Simulation summary

gallium zinc oxide (amorphous, 2 Ga per 1 Zn), Ga atom (neighbours O at 1.87, 1.91, 1.98 and 2.00 Å; H at 1.68 Å; nearest metal Ga at 2.88 Å; 1.68 Å from the defect) at an O vacancy holding one H (charge +1; as H on metal; the missing O was bonded to 2 Ga and 1 Zn; nearest metals Ga at 1.7 Å, Zn at 1.8 Å, Ga at 3.0 Å, Zn at 3.3 Å and Ga at 3.5 Å) by LAK on r2SCAN geometries (remark: such values missed their lab check; a learned potential made the glass) => gallium-71 quadrupolar coupling C_Q -8.6 MHz, asymmetry η_Q of the quadrupole coupling tensor 0.68
indium gallium oxide (amorphous, 1 In per 5 Ga), Ga atom (bonded to 4 O; 3.93 Å from the defect) at an O vacancy holding one H (charge -1; as H on metal; the missing O was bonded to 1 In and 2 Ga; nearest metals In at 1.9 Å, Ga at 2.0 Å, Ga at 2.8 Å, Ga at 3.5 Å and Ga at 3.6 Å) by HSE06 on r2SCAN geometries (remark: such values missed their lab check; a learned potential made the glass; it may ionize in a larger cell; metals trap two of the electrons, and in HSE06 such forms are almost never as stable as charge +1) => gallium-71 quadrupolar coupling C_Q -16.3 MHz
amorphous Ga-Zn oxide (Ga:Zn = 5:1), Ga atom (bonded to 5 O; to 4 O without the defect; 2.71 Å from the defect) at interstitial H (charge -1; as a hydroxyl; nearest metals Zn at 2.3 Å, Ga at 2.3 Å, Ga at 2.4 Å, Ga at 2.7 Å and Ga at 3.0 Å) by LAK on r2SCAN geometries (remark: such values missed their lab check; a learned potential made the glass; metals trap two of the electrons; includes a lasting rearrangement of the glass) => gallium-71 quadrupolar coupling C_Q -21.6 MHz
indium gallium oxide (amorphous, 1 In per 2 Ga), Ga atom (bonded to 5 O; 3.91 Å from the defect) at an O vacancy (charge 0; the missing O was bonded to 1 In and 2 Ga; nearest metals In at 1.6 Å, Ga at 1.7 Å, Ga at 2.4 Å, Ga at 3.2 Å and Ga at 3.7 Å) by HSE06 on r2SCAN geometries (remark: such values missed their lab check; a learned potential made the glass) => gallium-71 quadrupolar coupling C_Q 17.5 MHz
amorphous In-Ga-Zn oxide (In:Ga:Zn = 1:4:1), Ga atom (bonded to 5 O at 1.87 to 2.01 Å), defect-free, quenched sample 5 by r2SCAN with semicore states (remark: such values missed their lab check; a learned potential made the glass) => gallium-71 quadrupolar coupling C_Q -15.3 MHz
amorphous In-Ga-Zn oxide (In:Ga:Zn = 2:3:1), Ga atom (neighbours O at 1.82, 1.82, 1.85 and 1.88 Å; nearest metal Zn at 2.95 Å; 2.29 Å from the defect) at interstitial H (charge +1; as a hydroxyl; nearest metals Ga at 2.3 Å, Ga at 2.5 Å, Ga at 2.5 Å, Ga at 2.9 Å and Zn at 3.0 Å) by HSE06 on r2SCAN geometries (remark: such values missed their lab check; a learned potential made the glass; includes a lasting rearrangement of the glass) => gallium-71 quadrupolar coupling C_Q -20.4 MHz, asymmetry η_Q of the quadrupole coupling tensor 0.42